Simulation summary

r2SCAN+rVV10 gives polar orthorhombic (Pca21) HfO2 with Ca on 6.25% of the cation sites and Mo on 6.25% of the cation sites (stress-free, one quasi-random Hf28Ca2Mo2O64 cell) a Q_Bader(Ca), mean of 1.58 e, a Q_Bader(Hf), mean of 2.73 e, a Q_Bader(Mo), mean of 2.85 e and a Q_Bader(O), mean of -1.33 e.